Calculated properties

formula & space group & case & theory & result \\
\hline
NbSeTe & P6$_{3}$mc, no. 186 & - & rev-vdW-DF2 & N(E) within ~0.2 eV of E$_{F}$ 1.027 states/eV per atom; VRH shear modulus G 20.46 GPa; VRH Young's modulus 52.57 GPa; stiffness matrix element C11 118.4 GPa; stiffness matrix element C12 38.62 GPa; stiffness matrix element C13 8.09 GPa \\
WMoC & P3m1, no. 156 & -4.5% [1$\bar{1}$00] uniaxial strain, lateral dimensions fixed & PBEsol & N(E) within ~0.2 eV of E$_{F}$ 0.466 states/eV per atom; Fermi-surface average of v$_{F}$ 6.751 10⁵ m/s; ΔE vs. the undeformed cell 47.17 meV/atom; σ (uniaxial, tension positive) -27.14 GPa \\
Pb$_{2}$FeHgO$_{4}$ & P4/mmm, no. 123 & - & PBEsol+U & N(E) within ~0.2 eV of E$_{F}$ 0.066 states/eV per atom; spin polarization P close to the Fermi level 94.44 %; max. atomic spin moment m$_{s}$ 3.637 μ_B \\
Nb$_{2}$TiC & P6$_{3}$/mmc, no. 194 & - & PBEsol & N(E) within ~0.2 eV of E$_{F}$ 1.182 states/eV per atom \\